Simulation summary

compound & space group & system & functional & remark & result \\
\hline
zircon-type HfSiO4 & - & N–F defect pair (NO–FO), charge -1, spin 1/2, about Cs symmetry, nucleus: O with 1 Si at 1.65 Å and 2 Hf at 2.08 to 2.25 Å, 1.65 Å from the atom with the most spin, mean of 2 alike & DD-PBE0 on HSE06 geometries & this charge is never the stable one; the sign means little, as η is near 1 & quadrupole coupling eQVzz/h of ¹⁷O 2.73 MHz \\
monoclinic HfO2 & P2_1/c & W–Sn defect pair (WHf–SnHf), charge +1, spin 1/2, about C1 symmetry, nucleus: O with 1 W at 2.01 Å and 2 Hf at 2.17 to 2.24 Å, 2.01 Å from the atom with the most spin & r2SCAN on HSE06 geometries & - & quadrupole coupling eQVzz/h of ¹⁷O -2.94 MHz; net spin on the atom (in its Voronoi cell) 0.043 electrons \\
alpha-quartz SiO2 & P3_221 & Ir in an interstitial position (Ir_{i}), charge +2, spin 1/2, about C1 symmetry, nucleus: O with 2 Si at 1.63 to 1.66 Å and 1 Ir at 2.47 Å, 2.47 Å from the atom with the most spin & DD-PBE0 on HSE06 geometries & the sign means little, as η is near 1 & quadrupole coupling eQVzz/h of ¹⁷O 4.66 MHz \\
alpha-Al2O3 & R-3c & Hf on Al's site next to interstitial H, charge +1, spin 1/2, about C1 symmetry, nucleus: O with 3 Al at 1.85 to 2.00 Å and 1 Hf at 1.99 Å, 2.33 Å from the atom with the most spin & r2SCAN on HSE06 geometries & this charge is never the stable one & quadrupole coupling eQVzz/h of ¹⁷O 2.40 MHz; net spin on the atom (in its Voronoi cell) 0.022 electrons \\
m-ZrO2 & - & Sc–Ga defect pair (ScZr–GaZr), charge -1, spin 1/2, about C1 symmetry, nucleus: O with 3 Zr at 2.05 to 2.20 Å, 2.73 Å from the atom with the most spin & DD-PBE0 on HSE06 geometries & this charge is never the stable one; the sign means little, as η is near 1 & quadrupole coupling eQVzz/h of ¹⁷O 1.13 MHz \\
HfZrO4 & Pc & Cr at the Hf position (CrHf), polar orthorhombic phase, Hf and Zr in alternate (001) planes, charge -1, spin 3/2, about C1 symmetry, nucleus: O with 1 Cr at 2.00 Å, 1 Hf at 2.03 Å and 1 Zr at 2.15 Å, 2.0 Å from the atom with the most spin & r2SCAN on HSE06 geometries & the sign means little, as η is near 1 & quadrupole coupling eQVzz/h of ¹⁷O 2.31 MHz \\